Q: What does LDA give for AlBN₂ (Pm) (uniaxial [100] strain of -1%) (remark: doubtful: it relaxed to a cell whose proportions differ from the given one's by over 8%; without LO-TO splitting)?
A: The highest Γ-point phonon frequency is 1161 1/cm.

Q: What does GGA-PBEsol give for MoP₄ (C2/m)?
A: The electron-phonon coupling constant λ is 0.603 and the conduction-electron mean free path at room temperature is 7.711 nm.

Q: What does WC give for Ca₃InO (Pm3̄m)?
A: The D(E) averaged from about 0.2 eV below to about 0.2 eV above EF is 0.723 states/eV per atom.

Q: What does GGA-PBEsol give for CsRbLiRhBr₆ (P3m1) (+3% (112̄0) biaxial strain, out-of-plane dimension fixed)?
A: The static dielectric constant ε0 is 8.7.